Simulation summary

crystal & symmetry & case & functional & remark & result \\
\hline
monoclinic zirconia & P2$_1$/c, #14 & F atom occupying an O lattice site neighboring a F atom occupying an O lattice site, q = +1, S = 1/2, 3-fold and 3-fold coordinated O sites with mean Zr–O distances of 2.09 and 2.09 Å, approximate C1 symmetry & HSE06 hybrid DFT & - & total spin population on the F atoms 0.06 electrons; total spin population on the O atoms 0.25 electrons; total spin population on the Zr atoms 0.69 electrons \\
HZO (HfZrO$_4$) & Pc, #7 & Y atom occupying a Zr lattice site neighboring a F atom occupying an O lattice site, polar o-phase, (001) planes stacked Hf/Zr/Hf/Zr, q = -1, spin state S = 1/2, O site with a first shell of 1 Hf + 2 Zr at d$_{avg}$ = 2.11 Å, local symmetry ~C1 & HSE06 hybrid DFT & this charge is never the stable one & total spin population on the F atoms 0.02 electrons; total spin population on the Hf atoms 0.11 electrons; total spin population on the O atoms 0.28 electrons; total spin population on the Y atoms 0.00 electrons; total spin population on the Zr atoms 0.59 electrons \\
hafnium oxide (HfO$_2$) & Pca2$_1$, #29 & Si atom occupying a Hf lattice site neighboring a F atom occupying an O lattice site, 0 charge state, spin-1/2, at the O site with 3 Hf neighbors at an average distance of 2.10 Å, near-C1 symmetry & r²SCAN on HSE06 geometries & this charge is never the stable one; the electron may be partly the host's own & total spin population on the F atoms 0.04 electrons; total spin population on the Hf atoms 0.05 electrons; total spin population on the O atoms 0.31 electrons; total spin population on the Si atoms 0.60 electrons \\